DFT results

## InSeZr (P4/nmm)
hybrid DFT (HSE06) results
remark: without LO-TO splitting
highest optical phonon frequency at Γ: 222 cm⁻¹

## TaHf2MoCo2 (Fmm2)
DFT (PBEsol) results
remark: without LO-TO splitting
highest optical phonon frequency at Γ: 283 cm⁻¹

## Al3AsNP (Imm2)
DFT (PBEsol) results
remark: without LO-TO splitting
highest optical phonon frequency at Γ: 510 cm⁻¹

## CrV7 (I4/mmm), +3% biaxial strain in the (001) plane, other dimensions held
DFT (PBEsol) results
remark: without LO-TO splitting
highest optical phonon frequency at Γ: 261 cm⁻¹

## Cu8NiPt (P4/m), +1.6% biaxial strain in the (001) plane, other dimensions held
DFT (PBEsol) results
remark: without LO-TO splitting
highest optical phonon frequency at Γ: 239 cm⁻¹

## F6MoV (R-3), +0.75% uniaxial strain along [11-20]
hybrid DFT (HSE06) results
remark: without LO-TO splitting
highest optical phonon frequency at Γ: 627 cm⁻¹

## AsB2P (P-4m2), at 12 GPa
DFT (LDA) results
remark: without LO-TO splitting
highest optical phonon frequency at Γ: 823 cm⁻¹

## IrKS2 (P-3m1)
PBEsol0 results
remark: without LO-TO splitting
highest optical phonon frequency at Γ: 359 cm⁻¹

## Co2GaGe (Fm-3m)
MACE-MPA-0 (machine-learned potential) results
remark: without LO-TO splitting
highest optical phonon frequency at Γ: 209 cm⁻¹

## Al3Ba3Ge2O14Sb (P321), on the lattice of Ba3Ga3Ge2SbO14
DFT (PBEsol) results
remark: without LO-TO splitting
highest optical phonon frequency at Γ: 825 cm⁻¹

## Mg4SSeTe2 (P3m1)
MACE-MPA-0 (machine-learned potential) results
remark: without LO-TO splitting
highest optical phonon frequency at Γ: 350 cm⁻¹

## FI2KSn (P21/m), +3% biaxial strain in the (001) plane, other dimensions held
r2SCAN+D3(BJ) results
remark: without LO-TO splitting
highest optical phonon frequency at Γ: 414 cm⁻¹